## In$_{3}$LaNi$_{3}$Y$_{2}$ [#38]
DFT-r2SCAN results
calculated energy gap: 0.00 eV

## LaMg4Cu [P-62m]
DFT-r2SCAN results
average Bader volume of La: 28.4 Å³
average Bader volume of Mg: 17.5 Å³
average Bader volume of Cu: 41.1 Å³

## CsInPo$_{2}$ [#140]
r2SCAN+rVV10 results
energy above the ground-state hull: 0.0 meV/atom
E$_{coh}$ per atom: 2.83 eV per atom
density: 6.73 g/cm³
formation enthalpy with spin-orbit coupling: -0.684 eV per atom

## BKNa$_{2}$S$_{3}$ [#59]
r2SCAN+rVV10 results
magnitude of e²qQ/h at the Na site: 2.02 MHz
highest nuclear quadrupole resonance frequency of sodium: 1.01 MHz
electric field gradient (EFG) V$_{zz}$ at boron nuclei: 2.43 ×10²¹ V/m²
boron electric field gradient (EFG) asymmetry parameter: 0.04
magnitude of e²qQ/h at the B site: 2.38 MHz
highest nuclear quadrupole resonance frequency of boron: 1.19 MHz